crystal & symmetry & system & theory & remark & result \\
\hline
orthorhombic Sb$_2$GeO$_5$ & No. 36 & - & PBEsol & - & hole conductivity effective mass (directional harmonic mean) 2.366 m_e \\
WRhPt & I4mm & - & PET-OMat-S (machine-learned potential) & - & atomic volume 15.2 Å3/atom \\
tetragonal intermetallic TaPd$_9$Ga$_2$ & No. 123 & neutral Pd-on-Ta antisite defect, 48-atom cell & HSE06 & doubtful: the cells may differ in a second way, such as a distortion that only some of them made, so their differences needn't come from the stated change & average DOS within approximately ±0.4 eV of the Fermi level 0.366 states/eV per atom \\
tetragonal intermetallic CaNi$_4$Sn$_2$ & No. 140 & - & HSE03 & - & average DOS within approximately ±0.4 eV of the Fermi level 0.433 states/eV per atom \\
hexagonal intermetallic La$_3$Au$_2$Ag$_3$ & No. 189 & (10$\bar{1}$0) facet, 19.3 Å film & PBEsol & - & surface energy γ 1.17 J/m^2 \\
Ti6CoCu & I4/mmm & - & EAM (force field) & without LO-TO splitting & maximum zone-center phonon frequency (no LO-TO splitting) 280 cm^-1 \\
orthorhombic Pb$_6$SeTe$_5$ & No. 47 & neutral Pb vacancy (site 2 of 4), 24-atom cell & HSE06 & - & calculated largest energy gap near the Fermi level 0.970 eV; calculated gap between the highest occupied and lowest unoccupied levels 0.000 eV \\
hexagonal intermetallic LuRhSn & No. 189 & - & PBEsol & - & average DOS within approximately ±0.2 eV of the Fermi level 0.585 states/eV per atom \\
hexagonal intermetallic CrRu$_5$ & No. 189 & - & LDA & - & average DOS within approximately ±0.4 eV of the Fermi level 0.934 states/eV per atom \\
tetragonal intermetallic MgYAgAu & No. 139 & - & OFR2 & - & formation enthalpy -0.49 eV per atom \\
Cs2PuO2Br4 & C2/m & - & HSE12s & - & largest local magnetic moment (spin contribution) 2.359 μB \\
tetragonal ordered Zr$_{0.5}$Ti$_{0.5}$N & No. 99 & neutral N vacancy (site 4 of 6), 48-atom cell, from the pure elements & HSE06 & doubtful: it includes the strain energy of another functional's geometry & ΔE$_f$ 3.38 eV \\